DFT results

According to r2SCAN+rVV10, antipolar orthorhombic (Pbca) HfO$_{2}$ doped with 3.12 cat.% Ca, charge-compensated by oxygen vacancies on 1.56% of the O sites (epitaxially strained to the (111) plane of the polar phase at -3% biaxial strain, in its own lowest-energy orientation, single Hf$_{31}$CaO$_{63}$ SQS) (remark: not checked against measurements) has a minimum pseudocubic lattice parameter of 4.948 Å, an intermediate pseudocubic lattice constant of 5.020 Å and a longest pseudocubic lattice parameter of 5.168 Å.
According to r²SCAN, an O vacancy plus added NH near the interface between amorphous Al$_{2}$O$_{3}$ and the amorphous InGaZnO$_{4}$ beneath it (a-InGaZnO$_{4}$ side of interface 1, d = 1.5 Å) (remark: one site in one model; a nearby site is lower; a lower state of another sort isn't counted; a lower structure may be missing; not checked against measurements) has a reaction energy of passivation referenced to N$_{2}$ and H$_{2}$ molecules (exothermic < 0), Fermi level at amorphous InGaZnO$_{4}$ mid-gap of 0.33 eV and a NH$_{3}$ passivation energy with H$_{2}$ as by-product, negative when exothermic, Fermi level mid-gap in amorphous InGaZnO$_{4}$ of 1.32 eV.
At the r2SCAN+rVV10 level, an N atom (bonded to 3 F, and to Ir of the surface) of intact adsorbed NF3 on pristine iridium (111) substrate (areal coverage of 0.98 per square nanometer) (remark: at best metastable, as a reacted form is lower) shows a r(N-F) of 1.40 Å, a N–Ir(surf) bond length of 2.03 Å and a height relative to the topmost heavy atom of the surface before adsorption of 2.2 Å.
At the rev-vdW-DF2 level, Hf(NH$_{2}$)Cl adsorbed on the Hf/N-terminated HfN(100) surface (remark: the program warned about an electronic state) shows a minimum bond length from adsorbed-species hafnium to surface nitrogen of 2.07 Å, a minimum Hf(ads)-Hf(surf) bond distance of 3.10 Å, a minimum bond length from adsorbed-species chlorine to surface hafnium of 2.70 Å, a minimum bond length from adsorbed-species nitrogen to surface hafnium of 2.33 Å, an adsorbate Hf–Cl bond length of 2.48 Å and an adsorbate Hf–N bond length of 2.15 Å.
At the r²SCAN level, an O atom (bonded to 3 In and 1 Ga; 3.96 Å from the defect) at interstitial H (charge -1; as H on metal; nearest metals Ga at 1.6 Å, In at 2.1 Å, Ga at 2.9 Å, Ga at 3.3 Å and Ga at 3.7 Å) in amorphous phase of In-Ga-Zn-O with 2:1:1 cation stoichiometry (remark: not checked against measurements; a learned potential made the glass; usually not the lowest form at this charge; includes a lasting rearrangement of the glass; without the cell's charged background, about 0.2 eV higher per unit of positive charge; with the core hole its sign may differ) shows an initial-state oxygen 1s core-electron binding energy minus its mean value in the film without defects of -0.16 eV and an initial-state O 1s core-level binding energy shift relative to the same atom in the defect-free structure of -0.01 eV.
At the transition-state theory with Eckart tunneling on ωB97M-V//ωB97X-D3(BJ) level, the bimolecular gas-phase abstraction step H + ZrCl$_{4}$ → ZrCl$_{3}$ + HCl (remark: not checked against measurements) shows a log10 of the fraction of collisions leading to reaction at 100 °C (high-pressure limit) of -7.3, a log10 of the fraction of collisions leading to reaction at 200 °C (high-pressure limit) of -6.0, a log10 of the fraction of collisions leading to reaction at 300 °C (high-pressure limit) of -5.2 and a log10 of the fraction of collisions leading to reaction at 400 °C (high-pressure limit) of -4.6.
According to HSE06, a N atom occupying a Si lattice site (N$_{Si}$) in zinc blende Si$_{0.5}$Ge$_{0.5}$ (an ordered alloy, charge 0, spin 1/2, about Td symmetry, nucleus: Ge with 4 Si at 2.40 to 2.41 Å, 7.05 Å from the atom with the most spin, mean of 12 alike) (remark: rough, as it's sensitive to the k-mesh; the isotropic part lacks core polarization) has an isotropic component of the germanium-73 hyperfine tensor of -4.19 MHz and a uniaxial part (A∥ − A$_{iso}$)/2 of the Ge-73 hyperfine tensor of -0.03 MHz.
At the HSE06 level, a Zn atom occupying a Ga lattice site next to an O atom occupying a P lattice site (Zn$_{Ga}$–O$_{P}$) in zinc blende GaP (total magnetic moment 1 μB for q = -1 and 0 μB for q = -2) (remark: one charge is never the lowest (negative U); the pair isn't bound at some charges) shows a transition level ε(1−/2−) measured from the VBM of 1.91 eV and a transition level ε(1−/2−) measured down from the CBM of 0.35 eV.
According to ωB97M-V/SMD//B3LYP-D4, the NH$_{3}$-promoted aqueous-phase hydrolysis of the Ti-O linkage in the Ti(OH)$_{3}$-OTi(OH)$_{3}$ cluster representing TiO$_{2}$ (reactants plus 3 explicit H2O, etchant conc. 1 M, hydrolysis route) (remark: this method missed its lab check; includes the metal's uptake of water; the metal may hold too few waters; forms with a further bridge, which can be much lower, were left out) has a ΔG$_{RC}$ relative to isolated reactants (T = 25 °C) of -5.9 kJ mol⁻¹, a Gibbs energy of the activated complex for titanium–oxygen bond rupture minus that of the isolated reactants at 25 °C of 34.0 kJ mol⁻¹ and a Gibbs free energy change from the separated reactants to the product complex at 25 °C of 16.8 kJ mol⁻¹.
At the PBEsol + Boltzmann transport with a constant mean free path level, α-Hf (cell and coordinates from the r²SCAN meta-GGA) (remark: the same calculation in r2SCAN missed its lab check) shows a single-band carrier concentration at 295 K from the absolute value of the mean R$_{H}$ of 4.73 ×10²² cm⁻³ and a Hall mobility at 295 K divided by the mean free path in nm of 0.964 cm²/Vs.
At the r²SCAN level, an O atom (bonded to 2 In and 1 Ga at 1.80 to 2.12 Å) in amorphous phase of In-Ga-Zn-O with 3:1:1 cation stoichiometry (defect-free, melt-quenched sample 1) (remark: such values missed their lab check; a learned potential made the glass) shows a C_Q (e²qQ/h) of ¹⁷O of 5.30 MHz and an electric-field-gradient (EFG) asymmetry η of 0.57.
At the rev-vdW-DF2//r2SCAN+rVV10 level, the etch step (*Ge)3GeH + HF(g) → (*Ge)2GeHF + *GeH (HF breaking the Ge-Ge back bond) on hydrogen-terminated germanium (111) with one Ge-H bond per top-layer atom (periodic slab with a lateral area of 1.25 nm²) (remark: r2SCAN+rVV10 missed its lab check on barriers) shows an E$_{act}$ (adsorbed reactants → TS) of 1.85 eV, an E$_{TS}$ (relative to separated reactants) of 1.70 eV and an activation energy of the reverse reaction of 1.08 eV.
According to HSE06 on r2SCAN+rVV10 geometries, antipolar orthorhombic (Pbca) HfO2 with Zr on 50% of the cation sites, with the dopants filling adjacent cation planes in turn, normal to the polar phase's a axis (σ = 0, Hf$_{16}$Zr$_{16}$O$_{64}$ supercell) has a calculated band gap (counting any defect levels) of 5.63 eV.
According to r2SCAN+rVV10, an (010)-oriented 180° domain boundary in polar orthorhombic HfO$_{2}$, space group Pca2_1 (with the tetragonal pattern reversed and the polar layers in register, which is locally Pbca) has a Hf mean bond length (domain interior) of 2.143 Å, a mean Hf bond length at the domain wall of 2.142 Å and a mean bond length about Hf atoms at the energy maximum along the wall-migration path of 2.132 Å.
According to r²SCAN, a Ga atom (bonded to 4 O; 2.42 Å from the defect) at interstitial H (charge +1; as a hydroxyl; nearest metals Ga at 2.4 Å, Ga at 2.4 Å, Ga at 2.7 Å, Ga at 2.8 Å and Ga at 3.2 Å) in amorphous In-Ga-Zn oxide (In:Ga:Zn = 1:2:1) (remark: such values missed their lab check; a learned potential made the glass; includes a lasting rearrangement of the glass) has a ⁷¹Ga C_Q of 19.9 MHz and an electric-field-gradient (EFG) asymmetry η of 0.40.
According to r2SCAN+rVV10, a free-standing (100) film of 8 cation layers cut from tetragonal (P42/nmc) ZrO2 (indexed on a 3.6 × 3.6 × 5.2 Å cell, with 3 × (O replaced by NH) on each face per 37 Å² cell) (remark: not checked against measurements) has an energy of the parent bulk crystal relative to the bulk monoclinic (P21/c) phase of 60.9 meV per cation.
At the r2SCAN molecular dynamics level, a recoiling S atom in MoS2 (2H polytype, bonded to 3 Mo, 150-atom cell at 0 K, at r2SCAN+rVV10's lattice, kicked about 3° off [000-1], 128° from pointing at a bonded neighbour, on a line that passes 0.2 Å from the Mo atom 4.7 Å ahead) (remark: not checked against measurements) shows an excess energy of the relaxed damaged cell over the undamaged cell following a recoil of 8.29 eV of 6.01 eV and an excess energy of the relaxed damaged cell over the undamaged cell following a recoil of 9.95 eV of 6.01 eV.
At the LAK + Landauer transport level, interstitial C at the asymmetric 86° grain boundary (8 -9 1 5)/(4 -3 -1 -15) in hcp Ru (site ranked 44 of 84 from the most stable by a learned potential, 0.97 solute atoms per nm²) (remark: the same calculation in r2SCAN missed its lab check on pure metals' clean boundaries) shows an additional specific resistance due to the solute of 0.028 fΩ m², an area-specific resistance of 0.850 fΩ m², a R̄ (incident from (8 -9 1 5) grain) of 55.4 %, a R̄ (incident from (4 -3 -1 -15) grain) of 61.2 % and a Landauer conductance per unit area of 0.6858 ×10¹⁵ S/m².
At the ωB97X-D3(BJ) level, the homogeneous gas reaction in which WOF$_{4}$ and Al(CH$_{3}$)$_{3}$ swap ligands to yield WO(CH$_{3}$)F$_{3}$ and Al(CH$_{3}$)$_{2}$F shows a length of the reacting W–F bond in the first reactant of 1.85 Å, a BO_Mayer(W–F) of the reacting bond in reactant 1 of 1.02, a Hirshfeld partial charge on the W atom of the first reactant of 1.01 e, an Al–C interatomic distance for the bond undergoing reaction in the second reactant of 1.96 Å, a MBO(Al–C) for the reacting bond in the second reactant of 1.05 and a Hirshfeld charge of the aluminum atom in the second reactant of 0.59 e.
At the ωB97M-V/C-PCM//B3LYP-D4 level, the cleavage of the Zr-N bond by aqueous F⁻ in the Zr(OH)$_{3}$-NHZr(OH)$_{3}$ cluster model of an oxidized Zr nitride surface (3 additional explicit waters, etchant concentration 1 mol/L, via initial coordination of the entering group to the metal) (remark: this method missed its lab check; the change with temperature is unreliable; the metal has fewer neighbors than in many solids, so may react far more easily than its film; the metal may hold too few waters; ωB97M-V's barriers on metals are below measured ones; forms with a further bridge, which can be much lower, were left out) shows a base-10 logarithm of the per-bond Eyring rate in s⁻¹ at 80 °C and an etchant concentration of 1 mol L⁻¹ of 2.8.
According to RPBE at r2SCAN's lattice, the C interstitial (C$_{i}$) in diamond cubic Si (defect charge +1, point group C2v) has a C–Si bond length (shortest at the defect, 64-site supercell) of 1.778 Å.
At the r2SCAN with spin–orbit coupling + Boltzmann transport with a constant mean free path level, Hf$_{4}$CuSi$_{4}$ (space group C2/m, monoclinic) (structure optimized with r2SCAN, axes chosen so that a > c > b) (remark: not checked against measurements) shows an orbital contribution to the transverse MR ratio (3-axis avg., B·λ = 100 T·nm) of 1.3 %, an orbital contribution to the transverse MR ratio (3-axis avg., B·λ = 1000 T·nm) of 44 %, an ordinary (orbital) longitudinal magnetoresistance averaged over three axes at a field–mean-free-path product of 100 T nm of 0.79 % and an ordinary (orbital) longitudinal magnetoresistance averaged over three axes at a field–mean-free-path product of 1000 T nm of 25 %.
According to HSE06 on r2SCAN+rVV10 geometries, AlN (wurtzite), Sc content 33.3% of cation sites ((0001) epitaxial film, +2% biaxial strain, alloy modeled by one Al$_{32}$Sc$_{16}$N$_{48}$ SQS, polarization reversal of 48 formula units along the lowest path found without constraints) has a calculated band gap (at the transition state) of 3.74 eV.
At the B2GP-PLYP-D3(BJ)//ωB97X-D3(BJ) level, the ionizing electron–Zr(SiH$_{3}$)Cl$_{3}$ collision in the gas phase that yields the ZrCl$_{3}$ cation, a neutral SiH$_{3}$ fragment and 2 free electrons (remark: not checked against measurements) shows a thermodynamic threshold (T = 0 K) of 10.25 eV.